## SrNi5Ge2 (Immm)
r2SCAN results
C44: 36.0 GPa
C55: 84.6 GPa
C66: 55.5 GPa

## Ni2P2Sc (P-3m1, trigonal)
r2SCAN results
C11: 213 GPa
C12: 87.8 GPa
C13: 113 GPa
C33: 200 GPa
C44: 63.8 GPa
C14: 15.1 GPa

## C14H8Cl2O2 (P2/c)
r²SCAN+rVV10 results
C11: 17.5 GPa
C12: 7.6 GPa
C13: 14.0 GPa
C22: 16.5 GPa
C23: 8.8 GPa
C33: 36.4 GPa

## Ca2CrMnO6 (P-1, triclinic)
r²SCAN+U results
C24: 0.8 GPa
C25: 1.6 GPa
C26: 0.7 GPa
C34: 4.4 GPa
C35: -5.7 GPa
C36: 10.2 GPa

## Cl8Nb3 (P-3m1, trigonal)
r²SCAN+rVV10 results
C11: 115 GPa
C12: 31.8 GPa
C13: 9.9 GPa
C33: 34.3 GPa
C44: 7.8 GPa
C14: -1.6 GPa

## Nd2Co(SO4)2(TeO3)2 (P-1)
r²SCAN+U results
C44: 33.6 GPa
C55: 30.6 GPa
C66: 21.2 GPa
C14: 10.2 GPa
C15: -16.9 GPa
C16: 15.6 GPa

## Er3NiSi3 (C2/m, monoclinic)
r2SCAN results
C46: 6.8 GPa

## CoS3Y (Pnma, orthorhombic)
r2SCAN results
C11: 106 GPa
C12: 61.5 GPa
C13: 94.4 GPa
C22: 236 GPa
C23: 58.3 GPa
C33: 178 GPa

## BaPtSr3 (Cmc21, orthorhombic)
r²SCAN+rVV10 results
C11: 35.1 GPa
C12: 7.1 GPa
C13: 10.3 GPa
C22: 26.9 GPa
C23: 6.1 GPa
C33: 31.3 GPa

## MgAgGa2 (P4/mmm)
r2SCAN results
C11: 108 GPa
C12: 50.5 GPa
C13: 47.0 GPa
C33: 125 GPa
C44: 6.4 GPa
C66: 25.4 GPa

## CdCu2GeSe3Te (Cm, monoclinic)
r²SCAN+rVV10 results
C44: 32.6 GPa
C55: 33.3 GPa
C66: 14.7 GPa
C15: 0.2 GPa
C25: 0.3 GPa
C35: 0.3 GPa

## S2SnY4 (Cmcm, orthorhombic)
r²SCAN+rVV10 results
C11: 122 GPa
C12: 66.2 GPa
C13: 48.6 GPa
C22: 111 GPa
C23: 59.6 GPa
C33: 141 GPa

## Cl5CsPd2 (Pnma, orthorhombic)
r²SCAN+rVV10 results
C11: 23.4 GPa
C12: 11.5 GPa
C13: 16.6 GPa
C22: 27.7 GPa
C23: 16.1 GPa
C33: 18.1 GPa

## LuPd2Si (Pnma, orthorhombic)
r2SCAN results
C44: 50.9 GPa
C55: 66.1 GPa
C66: 63.4 GPa

## Ce2Ni7P4 (Pmn21, orthorhombic)
r2SCAN results
C44: 58.2 GPa
C55: 77.9 GPa
C66: 71.4 GPa

## In3Pt4SnY2 (P-4m2, tetragonal)
r2SCAN results
C11: 141 GPa
C12: 99.6 GPa
C13: 107 GPa
C33: 165 GPa
C44: 25.5 GPa
C66: 51.3 GPa

## SrMgFe(PO4)2 (P-1)
r²SCAN+U results
C44: 53.3 GPa
C55: 41.0 GPa
C66: 52.0 GPa
C14: 4.9 GPa
C15: 19.7 GPa
C16: 4.7 GPa

## BaGe2Ir3 (P6/mmm, hexagonal)
r2SCAN results
C11: 264 GPa
C12: 78.8 GPa
C13: 124 GPa
C33: 319 GPa
C44: 83.5 GPa

## AlCa2Zn (Amm2, orthorhombic)
r2SCAN results
C44: 18.5 GPa
C55: 32.6 GPa
C66: 35.4 GPa

## rhombohedral Fe17N3Y2 (R-3m, rhombohedral)
r2SCAN results
C11: 258 GPa
C12: 91.7 GPa
C13: 94.1 GPa
C33: 322 GPa
C44: 86.4 GPa
C14: -0.3 GPa

## MgHfPd2Bi2 (I-42d)
r2SCAN results
C11: 136 GPa
C12: 77.1 GPa
C13: 74.4 GPa
C33: 137 GPa
C44: 43.2 GPa
C66: 39.6 GPa

## BiMg2O4 (Fd-3m, cubic)
r2SCAN results
C11: 172 GPa
C12: 115 GPa
C44: 58.4 GPa

## FeHfV (Imma, orthorhombic)
r2SCAN results
C11: 222 GPa
C12: 63.3 GPa
C13: 97.3 GPa
C22: 298 GPa
C23: 83.3 GPa
C33: 202 GPa

## NaO6Se2Y (Pna21, orthorhombic)
r2SCAN results
C44: 23.1 GPa
C55: 28.6 GPa
C66: 30.0 GPa